C10H20I2N2O2Si2 (P21/c, monoclinic) by r2SCAN+rVV10 => nearest neighbours (H–C) 1.09 Å, nearest neighbours (C–O) 1.28 Å, nearest neighbours (N–C) 1.31 Å, nearest neighbours (Si–C) 1.86 Å, nearest neighbours (H–I) 2.95 Å